Compound, System, Functional, Remark, Result
clean c-TaN(100) with a distorted structure, "S atom (bonded to Ta of the surface) of reacted SF4 (split into S (on Ta) and 4 × F (on Ta)), θ = 0.65 nm⁻²", RPBE ΔSCF on r2SCAN+rVV10 geometries, "its lab check passed, but had no case like this; the thin slab distorts; the surface is metastable, as it has a lower form; the slab is probably too thin, so it may be 0.4 eV off; other products may be lower", S 2p3/2 core-level binding energy relative to E_F (calibrated against one experimental peak) 160.82 eV
"chlorinated rutile TiO2(110), with 2.6 terminal Cl and 2.6 bridging Cl per nm²", "S atom (bonded to H and C, and to Ti of the surface; donating an H bond to O) of intact adsorbed EtSH, θ = 0.87 nm⁻²", HSE06 ΔSCF on r2SCAN+rVV10 geometries, "its lab check passed, but had no case like this", "S 2p3/2 BE (vs. E_vac of the adsorbate-free surface, one-point calibration to experiment) 169.48 eV"
bare Cu(100), "S atom (in F3S, which has no bond to the surface; bonded to 3 F) of reacted SF6 (split into F3S (with no bond to the surface) and 3 × F (on Cu)), coverage 0.99 per nm²", PBEsol ΔSCF on r2SCAN+rVV10 geometries, "its lab check passed, but had no case like this; other products may be lower; a charge-transfer final state, so the main line may lie higher", S 2p3/2 core-level binding energy relative to E_F (calibrated against one experimental peak) 168.30 eV
a-Al2O3 on a-In3GaZn2O8, added S atom (bonded to 3 O at 1.48 to 1.61 Å; 1.1 Å into the amorphous In3GaZn2O8 from the interface) at an O vacancy with added S (charge +6; 1.1 Å into the amorphous In3GaZn2O8 from the interface) in a stack, HSE06 ΔSCF, atoms' shifts narrowly missed their lab check; one small model of the interface; includes a wider rearrangement of the stack; an unsure alignment; atoms move off their sites; the passivant doesn't stay bonded at the defect, "XPS binding energy of S 2p3/2 from the valence-band edge of amorphous In3GaZn2O8, with single-line calibration to experiment 167.77 eV"
"Ir(111), with a quarter layer of O in fcc hollows (2×2)", "S atom (in OS; bonded to O, and to O and Ir of the surface) of reacted SOCl2 (split into ClOS (on Ir and O) and Cl (on Ir)), coverage 0.98 per nm²", r2SCAN ΔSCF on r2SCAN+rVV10 geometries, other products may be lower, S 2p3/2 core-level binding energy relative to E_F (calibrated against one experimental peak) 165.37 eV
pristine (001) facet of m-ZrO2, "S atom (in C2H5S; bonded to C, and to 2 Zr of the surface) of reacted EtSH (split into C2H5S (on Zr) and H (on O)), θ = 0.93 nm⁻²", r2SCAN ΔSCF on r2SCAN+rVV10 geometries, "its lab check passed, but had no case like this; the surface is metastable, as it has a lower form; other products may be lower", "S 2p3/2 BE (vs. E_vac of the adsorbate-free surface, one-point calibration to experiment) 167.10 eV"
clean Ge(100)-p(2×2) with buckled dimers, "S atom (in F2S; bonded to 2 F, and to Ge of the surface) of reacted SF4 (split into F2S (on Ge) and 2 × F (on Ge)), θ = 0.78 nm⁻²", PBEsol ΔSCF on r2SCAN+rVV10 geometries, "its lab check passed, but had no case like this; other products may be lower; less sure, as electrons probably drifted into a level that the hole pulls down", "S 2p3/2 BE (vs. E_vac of the adsorbate-free surface, one-point calibration to experiment) 170.31 eV"
"Si0.5Ge0.5(100)-p(2×2) (clean, asymmetric-dimer model)", "S atom (in F3S; bonded to 3 F, and to Ge of the surface) of reacted SF6 (split into F3S (on Ge), F (on Ge) and 2 × F (on Si)), θ = 0.82 nm⁻²", PBEsol ΔSCF on r2SCAN+rVV10 geometries, "its lab check passed, but had no case like this; one random arrangement of the alloy; other products may be lower; less sure, as electrons probably drifted into a level that the hole pulls down", "S 2p3/2 BE (vs. E_vac of the adsorbate-free surface, one-point calibration to experiment) 170.90 eV"
HfO2/SiO2 on Si0.75Ge0.25(001) strained to Si, added S atom (bonded to 1 Si at 2.03 Å; 1.8 Å into the amorphous SiO2 from the Si0.75Ge0.25/SiO2 interface at the channel's lower face) at a Si dangling bond (backed by two Ge and one O) with added S (charge -1; 0.9 Å into the amorphous SiO2 from the Si0.75Ge0.25/SiO2 interface at the channel's lower face) in a stack, PBEsol ΔSCF on HSE06 geometries, atoms' shifts narrowly missed their lab check; one small model of the interface; the alloy is an ordered stand-in, "S 2p3/2 line position on the binding-energy scale (Si0.75Ge0.25 VBM at zero, calibrated to one measured line) 160.31 eV"
"zinc-blende ZnS(110) with one H2S per top-layer Zn, one third dissociated to SH + H", "surface S atom (bonded to 3 Zn; accepting an H bond from O; 2.0 Å below the adsorbate-free surface's top heavy atom) beside reacted atomic O (turned into OH (with H from the slab, on S)), θ = 0.82 nm⁻²", r2SCAN ΔSCF on r2SCAN+rVV10 geometries, "its lab check passed, but had no case like this; the surface is metastable, as it has a lower form; other products may be lower", "S 2p3/2 BE (vs. E_vac of the adsorbate-free surface, one-point calibration to experiment) 166.09 eV; ΔBE(S 2p3/2) vs. the substrate peak -0.28 eV; initial-state part of BE(S 2p3/2) − BE(substrate S 2p3/2) -0.45 eV; ΔBE_final(S 2p3/2) vs. substrate peak 0.17 eV"
"bare Si(111), with adatoms and rest atoms (2×2)", "S atom (in C2H5S; bonded to C, and to Si of the surface) of reacted EtSH (split into C2H5S (on Si) and H (on Si)), coverage 0.65 per nm²", HSE06 ΔSCF on r2SCAN+rVV10 geometries, "its lab check passed, but had no case like this; the real surface's full reconstruction is left out; other products may be lower", "S 2p3/2 BE (vs. E_vac of the adsorbate-free surface, one-point calibration to experiment) 166.73 eV"
β-Si3N4(10-10) slab terminated by 4.5 NH2 and 4.5 NH per square nanometer of surface, "S atom (in SH; bonded to H, and to Si of the surface; donating an H bond to N) of the adsorbed product of the step NH2* + H2S → SH* + NH3, θ = 0.76 nm⁻²", PBEsol ΔSCF on r2SCAN+rVV10 geometries, "its lab check passed, but had no case like this; the product may have lower forms", "S 2p3/2 BE (vs. E_vac of the adsorbate-free surface, one-point calibration to experiment) 166.08 eV"
"hydroxylated monoclinic HfO2(-111), with 2.3 terminal OH, 2.3 bridging OH and 2.3 H2O per nm²", "S atom (in SH; bonded to H, and to Hf of the surface; accepting 2 H bonds from O) of reacted H2S (split into SH (on Hf) and H (on O)), coverage 0.76 per nm²", HSE06 ΔSCF on r2SCAN+rVV10 geometries, "its lab check passed, but had no case like this; other products may be lower", "S 2p3/2 BE (vs. E_vac of the adsorbate-free surface, one-point calibration to experiment) 166.34 eV"